Task: estimate the r2SCAN+rVV10 result for MgGaAlSe4 (space group I-4, no. 82).
Answer: electron mass (in the ab plane) 0.22 m_e and electron mass (along c) 0.36 m_e